DFT results

## WTi3Si3Ge [Pm], neutral Ti vacancy (next to 2 Ge, 4 Si and 6 Ti), 32-atom cell
DFT-PBE results
D(E) averaged from about 0.4 eV below to about 0.4 eV above EF: 0.690 states/eV per atom

## MoTaS2Se2 [P3m1], Sb substituting for S (next to 3 Ta), 1 in 8
PBE+D3(BJ) results
D(E) averaged from about 0.4 eV below to about 0.4 eV above EF: 0.361 states/eV per atom

## Ti3Co3SiGe2 [P-6, No. 174]
DFT-r2SCAN results
D(E) averaged from about 0.4 eV below to about 0.4 eV above EF: 0.613 states/eV per atom
spin polarization around the Fermi energy: 3.83 %
largest atomic spin magnetic moment: 0.668 Bohr magnetons

## LiPdGa2 [Fm-3m, No. 225]
DFT-PBEsol results
D(E) averaged from about 0.4 eV below to about 0.4 eV above EF: 0.230 states/eV per atom

## TaMoSe3Te [P3m1, No. 156]
DFT (LDA) results
remark: doubtful
D(E) averaged from about 0.4 eV below to about 0.4 eV above EF: 0.444 states/eV per atom

## Mo2CuAl5 [P4/mmm, No. 123]
DFT-PBE results
D(E) averaged from about 0.4 eV below to about 0.4 eV above EF: 0.190 states/eV per atom

## PtSe2, Bi substituting for Pt in a sheet, 25% Bi
DFT-PBE results
D(E) averaged from about 0.4 eV below to about 0.4 eV above EF: 0.211 states/eV per atom

## ordered Sn0.375Si0.125Ge0.5 [P3m1, No. 156], Al_{Si}, 1 in 4
DFT-PBE results
D(E) averaged from about 0.4 eV below to about 0.4 eV above EF: 0.130 states/eV per atom